1. AlTaN2O (Fmmm): DFT (LDA) (remark: doubtful) N(E) within ~0.2 eV of EF 0.040 states/eV per atom
2. WSeTe (P-3m1): vdW-DF-cx average volume per atom 22.8 Å3/atom
3. CdGeN2 (cadmium germanium nitride) (P3m1): DFT-PBE lowest zone-center optical phonon frequency (negative if imaginary) 83.98 cm^-1
4. ordered Zr0.5Ti0.5N (R-3m): DFT-PBE (remark: doubtful: it includes the strain energy of another functional's geometry) relative energy E_rel (reference: P-6m2 structure) -87.07 meV atom⁻¹
5. YNiGa3 intermetallic (Cmmm): DFT-PBEsol formation enthalpy -0.54 eV atom⁻¹
6. ordered InSe0.75S0.25 (P-6m2): r2SCANh (remark: doubtful: it includes the strain energy of another functional's geometry) relative energy taking the P3m1 atomic ordering with 17% unlike-species pairs as zero 0.380 meV atom⁻¹
7. HfGe3O8 (Cmmm), cell parameters taken from HfTi3O8: DFT-PBE nearest-neighbor distance averaged over all atoms 1.959 angstrom, mean Ge-site bond distance (CN = 6) 1.977 angstrom
8. strontium zirconium molybdenum oxide Sr3ZrMoO7 (I4mm), cell parameters taken from Sr3TiMoO7: DFT-PBE nearest-neighbor distance averaged over all atoms 2.127 angstrom, mean Zr-site bond distance (CN = 6) 2.017 angstrom